crystal; symmetry; system; functional; remark; highest optical phonon frequency at Γ [cm^-1]
KAuO2 (potassium aurate); Cmcm, no. 63; (001)-plane biaxial strain: +1.5%; DFT (r2SCAN); without LO-TO splitting; 604
SnCu4P10; R3m, no. 160; -; DFT-PBEsol; without LO-TO splitting; 494
RuLaNaH6; F-43m, no. 216; strained +2.25% in shear between [001] and [110]; DFT (r2SCAN); without LO-TO splitting; 1830
Al3NiCo2; C2/m, no. 12; (001)-plane biaxial strain: -1.5%; hybrid DFT (HSE06); without LO-TO splitting; 426
Rb3VO4 (rubidium orthovanadate); I-42m, no. 121; constrained to the K3VO4 lattice; DFT-PBEsol; without LO-TO splitting; 848
Sc2Co; I4/mcm; -; hybrid DFT (HSE06); without LO-TO splitting; 257
NaBaScWO6; F-43m; -; DFT-PBEsol; without LO-TO splitting; 871
Hg3Zn3Se5Te; P3m1, no. 156; -; DFT (r2SCAN); without LO-TO splitting; 225
KB3S5; P1, no. 1; uniaxially strained by -2.4% along [010]; DFT (r2SCAN); without LO-TO splitting; 975
C15 Co2Ti; Fd-3m, no. 227; (110) biaxial strain, ε∥ = +3%, ε⊥ = 0; DFT-PBEsol; without LO-TO splitting; 348
ZnIr3; P-6m2, no. 187; -; MACE-MPA-0 (machine-learned potential); without LO-TO splitting; 177
ordered Sr0.75Ba0.25S; Pm-3m, no. 221; -; DFT-PBEsol; without LO-TO splitting; 226
ordered Ba0.5Ca0.5F; R-3m, no. 166; uniaxially strained by +1.6% along [11-20]; DFT (r2SCAN); without LO-TO splitting; 312
β1-AlCu3; Fm-3m, no. 225; uniaxially strained by +0.75% along [111]; hybrid DFT (HSE06); without LO-TO splitting; 282
Zn4Hg2S5Se; R3m, no. 160; -; PET-OMat-S (machine-learned potential); without LO-TO splitting; 318
CdZnGe2Sb4; I-4; -; DFT (LDA); without LO-TO splitting; 224